DFT results

RhSn2 (I4/mcm, #140), Ag_{Rh} defect, 1 in 8 / DFT-r2SCAN (remark: doubtful) / substitution energy 1.64 eV
Zr2PdNiCu2In2 (P-4m2, #115), Li_{Cu} defect (site 2 of 2), 1 in 8 / MACE-MPA-0 (machine-learned potential) / substitution energy -0.29 eV
GeBi2Te4 (R-3m, #166), Mg_{Bi} defect, 1 in 8 / rVV10 / substitution energy -0.61 eV
Zn3Ga2Se6 (R3), In substituting for Zn, 1 in 9 / r2SCAN+D3(BJ)-ATM / substitution energy 1.61 eV
GdRu3B2 (P6/mmm, #191), Al_{B} defect, 1 in 12 / DFT-r2SCAN / substitution energy 1.03 eV
YSc4In3N8 (P2/m, #10), Lu_{Sc} defect (site 2 of 2), 1 in 12 / DFT-r2SCAN / substitution energy 0.18 eV
CuO (P42/mmc), W substituting for Cu, 1 in 16 / DFT (LDA) (remark: doubtful: it includes the strain energy of another functional's geometry) / substitution energy -0.89 eV
MgTiTa2O8 (C2, #5), Bi_{Ti} defect, 1 in 4 / r2SCAN+D3(BJ) (remark: doubtful: it includes the strain energy of another functional's geometry) / substitution energy 8.21 eV
MgScNO (P4/mmm, #123), Cd_{Sc} defect, 1 in 8 / MS-B86bl / substitution energy 6.47 eV
Hf2Mn3Ga (P63/mmc, #194), Pb_{Ga} defect, 1 in 6 / r2SCAN+SOC (remark: doubtful: it includes the strain energy of another functional's geometry) / substitution energy 2.26 eV
ordered In0.25Ga0.25Al0.5P (I-4, #82), Cd_{Al} defect (site 2 of 2), 1 in 10 / DFT-HSE06 (remark: doubtful: it includes the strain energy of another functional's geometry) / substitution energy 2.42 eV
Hf3Co2Cu3 (P31m, #157), Rh_{Co} defect, 1 in 6 / DFT-HSE06 / substitution energy -1.49 eV